Simulation summary

When W₅Al intermetallic (C2/m, no. 12) is calculated with SevenNet-0 (machine-learned potential), the Debye characteristic temperature from elastic data is 206.2 K.

When zirconium cobalt silicide (Zr₃Co₄Si₄) (Immm, no. 71) is calculated with MACE-MPA-0 (machine-learned potential), the Debye characteristic temperature from elastic data is 563.1 K.

We ran PBEsol on SrGaBi (Pnma) and found that its Debye characteristic temperature from elastic data is 160.4 K.

We ran PBEsol on zirconium selenide (ZrSe) (Cmcm, no. 63) and found that its Debye characteristic temperature from elastic data is 408.4 K.